At the r2SCAN meta-GGA level, Zr3PbO4F6 (Fm-3m) shows an O 2p electron count per atom (filled states) of 4.9, a normalized first moment of the occupied O 2p projected density of states about the VBM of -3.04 eV, a F 2p electron count per atom (filled states) of 5.6 and a normalized first moment of the occupied F 2p projected density of states about the VBM of -4.57 eV.